## cubic CaO(100) deposited on cubic RbBr(100)
r2SCAN+rVV10 results
interfacial work of separation: 0.248 J m⁻²
shortest interfacial contact distance: 3.26 Å
interfacial dipole: 0.555 eV

## Pm-3m BaMoO3(110) on F-43m ZnSe(110)
r2SCAN+rVV10 with HSE06 band edges results
remark: this method failed a lab check: a barrier's change between two metals on one substrate
n-SBH: 0.572 eV
p-SBH: 1.77 eV

## vertical Bi2Te2Se/GeH heterostructure of monolayers
r2SCAN+rVV10 with HSE06 band edges results
conduction band discontinuity ΔEc (positive if higher in Bi2Te2Se): -1.81 eV

## trigonal Ti2O(0001)/hexagonal AlN(10-10) Schottky contact
r2SCAN+rVV10 with HSE06 band edges results
remark: this method failed a lab check: a barrier's change between two metals on one substrate
n-SBH: 2.33 eV
p-SBH: 3.31 eV

## L21 Co2FeAl(100) deposited on zinc-blende AlSb(100)
r2SCAN+rVV10 results
remark: this method failed a lab check: work of separation
interfacial work of separation: 3.01 J m⁻²

## P42/mnm IrO2(110) on P42/mnm ZnF2(110)
r2SCAN+rVV10 results
remark: this method failed a lab check: work of separation
interfacial work of separation: 2.21 J m⁻²

## Al(111) coating on AlF3(01−12)
r2SCAN+rVV10 results
remark: this method failed a lab check: a work of adhesion's change between two substrates
interfacial work of separation: 0.500 J m⁻²
min(W_sep, 2γ_metal): 0.498 J m⁻²
equilibrium wetting angle θeq: 121 degrees

## MgV3Si2O8 (space group No. 166)
DFT-r2SCAN results
bulk modulus: 201 GPa

## TaN on amorphous ZrO2
DFT-r2SCAN results
remark: a learned potential made the glass; this method failed a lab check: effective work function on HfO₂
WF_eff: 3.81 eV

## Li2ZnBe3B2O8 (space group No. 81)
DFT-r2SCAN results
formation energy per atom: -2.55 eV atom⁻¹

## AgNbO3/LaScO3 heterojunction, (001) orientation, at the in-plane lattice constant of GdScO3
a dielectric-dependent hybrid+SOC results
valence band discontinuity ΔEv (positive if higher in AgNbO3): 0.809 eV
calculated bandgap of AgNbO3: 2.27 eV
calculated bandgap of LaScO3: 6.21 eV

## hexagonal Sc2O2S(0001) deposited on rhombohedral Al2O3(0001)
r2SCAN+rVV10 results
interfacial work of separation: 1.40 J m⁻²
shortest interfacial contact distance: 1.81 Å
interfacial dipole: -0.786 eV

## cubic Fe(110) deposited on tetragonal ZnF2(100), fit 2
r2SCAN+rVV10 results
remark: this method failed a lab check: work of separation
interfacial work of separation: 1.58 J m⁻²

## tetragonal BaNb7O9(001) deposited on β-Mo2N(001)
r2SCAN+rVV10 results
interfacial work of separation: 3.05 J m⁻²
shortest interfacial contact distance: 2.10 Å
work function of BaNb7O9 minus that of Mo2N: -0.590 eV

## film of rhombohedral Al2O3(0001) on β-TeO3(0001), fit 2
r2SCAN+rVV10 with HSE06 band edges results
valence band discontinuity ΔEv (positive if higher in Al2O3): 0.0801 eV
conduction band discontinuity ΔEc (positive if higher in Al2O3): 5.13 eV

## film of hexagonal MoS2(0001) on cubic GaAs(110)
r2SCAN+rVV10 with HSE06 band edges results
valence band discontinuity ΔEv (positive if higher in MoS2): -0.496 eV
conduction band discontinuity ΔEc (positive if higher in MoS2): -0.356 eV

## P-3m1 La2O3(0001) on Fd-3m Si(111)
r2SCAN+rVV10 results
shortest interfacial contact distance: 1.69 Å

## NaCuTa2O6 (space group No. 137), (100) facet
DFT-r2SCAN results
ionization potential (IP): 3.68 eV

## Sr2Cd2SbAsF2 (space group R3m)
HSE06 with spin-orbit coupling where it matters, at 300 K results
HSE06 hole DOS mass: 0.68 m₀

## Ta3GeC2 (space group P63/mmc)
DFT-r2SCAN results
elastic shear modulus: 114 GPa
Young's modulus: 297 GPa

## orthorhombic TiSi(001) deposited on trigonal MgO2H2(0001)
r2SCAN+rVV10 results
remark: this method failed a lab check: work of separation
interfacial work of separation: 0.596 J m⁻²

## fcc Pd(111) deposited on trigonal Ta2C(01-11)
r2SCAN+rVV10 results
interfacial work of separation: 4.35 J m⁻²
shortest interfacial contact distance: 2.27 Å
work function of Pd minus that of Ta2C: 0.756 eV

## vertical In2Se3-oct/MoO3 heterostructure of monolayers
r2SCAN+rVV10 with HSE06 band edges results
remark: unreliable, as it has next to no gap
conduction band discontinuity ΔEc (positive if higher in In2Se3-oct): 1.01 eV

## Ta5(NH2)N8 (space group C2/m)
DFT-r2SCAN results
net magnetic moment μ: 0.00 μ_B/atom

## cubic CuBr(110) deposited on cubic Ge(110)
r2SCAN+rVV10 results
interfacial work of separation: 0.996 J m⁻²
shortest interfacial contact distance: 2.28 Å
interfacial dipole: 0.00575 eV

## CoB (space group I41/amd)
DFT-r2SCAN results
formation energy per atom: -0.25 eV atom⁻¹

## film of cubic ZnS(100) on orthorhombic SrCO3(101)
r2SCAN+rVV10 with HSE06 band edges results
valence band discontinuity ΔEv (positive if higher in ZnS): 2.09 eV
conduction band discontinuity ΔEc (positive if higher in ZnS): -0.904 eV

## ScOBr in bilayer form
r2SCAN+rVV10 results
work of adhesion: 0.216 J m⁻²
interlayer shear force constant per unit area: 14.8 GPa/nm
z_min(upper-layer nuclei) − z_max(lower-layer nuclei): 2.87 Å

## hexagonal WN(10-12)/tetragonal ZrO2(001) Schottky contact
r2SCAN+rVV10 with HSE06 band edges results
remark: this method failed a lab check: a barrier's change between two metals on one substrate
n-SBH: 0.941 eV
p-SBH: 4.75 eV

## vertical MoTeSe/WS2 heterostructure of monolayers
r2SCAN+rVV10 results
interfacial binding energy (Eb): 17.6 meV/Å^2
interlayer separation: 3.46 Å
interfacial dipole: 0.0149 eV

## NbB2 contact to BeTe(001)
DFT-r2SCAN results
specific interfacial energy: 1.39 J m⁻²

## film of rhombohedral Ga2O3(0001) on α-SeO2(100)
r2SCAN+rVV10 with HSE06 band edges results
valence band discontinuity ΔEv (positive if higher in Ga2O3): 2.82 eV
conduction band discontinuity ΔEc (positive if higher in Ga2O3): 2.43 eV